crystal & system & theory & remark & decadic logarithm of the uptake rate ratio r(Si$_3$N$_4$)/r(SiO$_2$) at 150 °C & decadic logarithm of the uptake rate ratio r(Si$_3$N$_4$)/r(SiO$_2$) at 250 °C \\
\hline
a-Si$_3$N$_4$ [4.3 NH$_2$ + 4.3 NH per nm²] in comparison with a-SiO$_2$ [4.1 OH per nm²] & initial uptake of HfCl4 after the inhibitor (dimethylamino)trimethylsilane (100 Pa; a full layer wherever it stays), precursor partial pressure 10 Pa & transition-state theory on HSE06-D3(BJ)//r2SCAN+rVV10 (no better than guessing on published processes) & r2SCAN+rVV10 missed its lab check on sticking probabilities; first steps on ideal surfaces, not a film's selectivity; one patch of a glass that a learned potential made; the slab has a lower form; this approach missed its lab check on selectivity; uptake on Si3N4 may be too high; uptake on SiO2 may be too high & 13.9 & 12.2 \\